We ran ωB97X-D3(BJ) on gaseous SiF2Br2⁺ (doublet, cation of: dibromodifluorosilane) and found that its Si-F distance (center to ligand) is 1.547 Å, its Si-Br distance (center to ligand) is 2.204 Å, its Br-Si-Br angle is 84 degrees, its Br-Si-F angle is 114 degrees and its F-Si-F angle is 114 degrees. When a primary knock-on nitrogen atom in hexagonal AlN (aluminum nitride) (P6_3mc, No. 186) (wurtzite, PKA bonded to 4 Al, 192-atom supercell at 0 K, recoil direction [-0.79 -0.21 1 -0.34], 40° from the direction to a bonded neighbor, impact parameter 1.2 Å with the Al atom 1.5 Å ahead, single trajectory at a PKA energy of 29.7 eV) is calculated with r2SCAN molecular dynamics, the kinetic energy of the struck atom (at 2.78 fs) is 25.96 eV, the kinetic energy of the struck atom (at 3.91 fs) is 22.57 eV, the kinetic energy of the struck atom (at 5.09 fs) is 19.21 eV, the kinetic energy of the struck atom (at 7.7 fs) is 16.10 eV, the kinetic energy of the struck atom (at 11.41 fs) is 14.62 eV and the kinetic energy of the struck atom (at 17.85 fs) is 5.45 eV. When Hf0.5Zr0.5O2:Ce (Pca2₁, Ce on 6.25% of cation sites) ((001) film with εxx = εyy = +2% in the film plane, one quasirandom Hf15Zr15Ce2O64 supercell, monodomain, index 1 for the long axis, index 3 for the polarization direction relative to fluorite) is calculated with GGA-PBEsol (remark: not checked against measurements), the elastic constant C11 is 249 GPa, the elastic constant C22 is 352 GPa, the elastic constant C33 is 335 GPa, the elastic constant C23 is 110 GPa, the elastic constant C13 is 77 GPa and the elastic constant C12 is 82 GPa. When the reaction Si-N + NH3 → Si-NH2 + H-N of one molecule with one Si-N bond in Si46N32C26H28 model of a-SiCN:H at 21 at% H (for a single 1.84 Å bond selected for its low transition-state energy, attacked Si coordinated by 1 N and 3 C, leaving N by 3 Si at 84° and 132° to that bond) is calculated with PBE0-D3(BJ) on r2SCAN+rVV10 geometries (remark: not checked against measurements; the glass is a bond-switching model; this glass's gap and easiest reactions may be those of defects), the energy of the molecule beside the bond before it reacts (relative to the free gas and the empty glass) is -0.49 eV. When the decomposition of surface-bound BHCl2 to surface-bound BHCl and chlorine adatom on Co(0001) is calculated with rev-vdW-DF2 (remark: not checked against measurements), the reaction energy (each species adsorbed separately) is -0.56 eV. When an unsupported 4-cation-layer (111) slab cleaved from ferroelectric o-ZrO2 (Pca21) (polar axis along c, 1×2 supercell, 1 O²⁻ transferred from the negative to the positive surface per 92 Å²) is calculated with LDA on r2SCAN+rVV10 geometries (remark: not checked against measurements), the surface energy (mean of both faces) is 1.46 J/m2, the energy relative to the bulk monoclinic (P21/c) phase is 562.3 meV per cation, the energy of the crystal that it was cut from relative to the bulk monoclinic (P21/c) phase is 40.1 meV per cation, the energy change from the bare film (per pair of charges put on the faces, negative if favorable) is -0.468 eV and the vacuum level at the polarization's positive face minus that at its negative face is 0.21 eV. When a Ga atom (bonded to 4 O and 1 H; to 4 O without the defect; 1.85 Å from the defect) at an O vacancy holding two H (charge +2; as one H on metal and a hydroxyl; the missing O was bonded to 2 Ga and 1 Zn; nearest metals Ga at 1.9 Å, Ga at 1.9 Å, Zn at 2.6 Å, In at 3.6 Å and Ga at 3.8 Å) in reduced-density amorphous InGaZnO4 (ρ = 5.24 g cm⁻³) is calculated with HSE06 on r2SCAN geometries (remark: such values missed their lab check; a learned potential made the glass), the quadrupole coupling C_Q of ⁷¹Ga is 27.8 MHz. When MoO2Br2 adsorbed on a-HfO2 slab with 6.7 surface OH per nm² (in-plane cell area 1.19 nm²) is calculated with optB88-vdW//r2SCAN+rVV10 (remark: not checked against measurements; one patch of a glass that a learned potential made), the molecular adsorption energy (negative if bound) is -1.77 eV.